DFT results

monoclinic ZrO2 (P21/c), Li on Zr's site, net spin 1 μB at charge 0 and 0 μB at charge -1 by HISS + one-dimensional multiphonon theory with HSE06 coupling (remark: the host also self-traps holes; from an extrapolated curve; near or past the s-wave limit, so it only shows fast capture; such values missed their lab check badly, and real capture can be far faster) => direct nonradiative multiphonon hole capture cross section at T = 300 K, initial charge state -1 4.4e-13 cm²